Simulation summary

According to r2SCAN+rVV10, the reaction Ge-H* + Ti(OiPr)4 → Ge-Ti(OiPr)3* + iPrOH (ligand exchange on a hydrogen-ended surface) on Ge(100)-(2×1):H, one H per surface dimer atom (1.28 nm² supercell) has a new Ti-Ge bond length in the product of 2.61 Å.